Calculated properties

With r2SCAN on HSE06 geometries, we obtain for the Al_Hf–Sc_Hf pair in monoclinic HfO₂ (P2₁/c) (charge -1, spin 1/2, about C1 symmetry, nucleus: Hf with 7 O at 2.03 to 2.29 Å, 2.12 Å from the atom with the most spin) (remark: this charge is never the stable one) a net spin on the atom (in its Voronoi cell) of -0.015 electrons.